{"compound": "Janus SnSSe", "space_group": "P3m1", "system": "sheet, 3 layers", "method": "HSE06@PBE", "calculated minimum direct band gap [eV]": 1.715}
{"compound": "monoclinic AlGaCl6", "space_group": "No. 5", "system": "ultrathin sheet, 1 monolayer", "method": "DFT-LDA", "calculated minimum direct band gap [eV]": 3.780}